DFT results

Formula, Symmetry, Theory, Result
AsTeS2, P1, r²SCAN, E_f -0.07 eV atom⁻¹
Ta2NbRh3(011), Pmma, r²SCAN, E_vac − E_F 4.47 eV